Simulation summary

- EuGe2-type SrGe₂: r2SCAN with spin–orbit coupling (remark: The undoped crystal's own electrons and holes change the coefficient by 10 μV/K or more up to 10²⁰ per cm³ at 300 K, up to 10²⁰ at 600 K and up to 10²⁰ at 900 K, and the second set's often at heavier doping and lower temperature too. Those values, of which some even have their sign reversed, hang on the overlap, and on giving electrons and holes the same relaxation time. r2SCAN can close a real gap. HSE06 gives these bands no gap) undoped Seebeck coefficient with scattering by density of states (300 K) 17 μV/K, undoped Seebeck coefficient with scattering by density of states (600 K) 35 μV/K, undoped Seebeck coefficient with scattering by density of states (900 K) 35 μV/K
- ThPtGa (P-62m, no. 189): PBEsol with spin–orbit coupling phonon energy below which half of the resistivity at 77 K lies 10 meV
- AuIn5S8 (F-43m), electrons: HSE06 with spin–orbit coupling Seebeck coefficient at 300 K (doping 1e+18 per cm³) -228 μV/K, Seebeck coefficient at 300 K (doping 1e+19 per cm³) -79 μV/K, Seebeck coefficient at 300 K (doping 1e+20 per cm³) -22 μV/K
- L10 CoNi: PBEsol current weighted mean free path at 300 K 69 nm, currents spin polarisation towards the majority 86 %
- tetragonal LiBO₂: r²SCAN mean on site force constant (Li) 87 N/m, mean on site force constant (B) 495 N/m, mean on site force constant (O) 387 N/m
- BiInSeS2 (P21/m), at 300 K: r2SCAN+rVV10 lattice thermal conductivity 1.1 W/(m K), isotopically pure lattice thermal conductivity 1.1 W/(m K), lattice thermal conductivity in 100 nm grains 0.89 W/(m K), lattice thermal diffusivity 0.76 mm²/s, isochoric heat capacity 1.50 MJ/(m³ K), heat capacity weighted anharmonic linewidth percent of frequency 4.4
- LaAs2P (Pm), holes: r2SCAN with spin–orbit coupling (remark: The undoped crystal's own electrons and holes change the coefficient by 10 μV/K or more up to 10¹⁹ per cm³ at 300 K, up to 10²⁰ at 600 K and up to 10²¹ at 900 K, and the second set's often at heavier doping and lower temperature too. Those values, of which some even have their sign reversed, hang on the overlap, and on giving electrons and holes the same relaxation time. r2SCAN can close a real gap. HSE06 gives these bands no gap) highest power factor over relaxation time (300 K) 33 ×10¹⁰ W/(m K² s), highest power factor over relaxation time (600 K) 73 ×10¹⁰ W/(m K² s), highest power factor over relaxation time (900 K) 89 ×10¹⁰ W/(m K² s)
- scheelite-type BiAsO₄: r²SCAN mean longitudinal polar phonon 50 meV
- alpha-SnO (P4/nmm, no. 129): r2SCAN+rVV10 (remark: may be too low, without LO-TO splitting) highest phonon frequency 535 cm-1
- γ-CoV₂O₆ (P-1, no. 2), 300 K: r2SCAN+U frequency below which heat is carried in 100 nm grains (50%) 81 cm-1, frequency below which heat is carried in 100 nm grains (90%) 255 cm-1
- CaWO₄ (P2/c, no. 13), 600 K: r²SCAN cubic forces at classical thermal displacements percent of harmonic 20, four phonon percent of heat carrying phonons scattering 21, tunnelling percent of conductivity 29
- MnAl₂SeS₃ (P1, no. 1): r2SCAN and HSE06 (remark: signs depend on the cell's orientation) piezoelectric stress coefficient (e31) -0.02 C/m², piezoelectric stress coefficient (e32) 0.07 C/m², piezoelectric stress coefficient (e33) -0.02 C/m², piezoelectric stress coefficient (e34) 0.00 C/m², piezoelectric stress coefficient (e35) -0.02 C/m², piezoelectric stress coefficient (e36) 0.20 C/m²
- Li4GeO4 (Cmcm): r²SCAN mean on site force constant (Li) 88 N/m, mean on site force constant (Ge) 591 N/m, mean on site force constant (O) 233 N/m
- ordered MoTe₁.₅Se₀.₅ (P3m1, no. 156): r²SCAN powder d 19.8 pm/V, largest d with pump and harmonic polarised alike 40.8 pm/V, Miller ratio 0.007 pm/V
- Tb3GaO6 (Cmc21): r²SCAN mean on site force constant (Tb) 246 N/m, mean on site force constant (Ga) 363 N/m, mean on site force constant (O) 191 N/m
- BaBS₃ (P1, no. 1): r2SCAN+rVV10 and r2SCAN (remark: signs depend on the cell's orientation) piezoelectric stress coefficient (e11) -0.05 C/m², piezoelectric stress coefficient (e12) 0.06 C/m², piezoelectric stress coefficient (e13) -0.03 C/m², piezoelectric stress coefficient (e14) -0.14 C/m², piezoelectric stress coefficient (e15) 0.01 C/m², piezoelectric stress coefficient (e16) 0.09 C/m²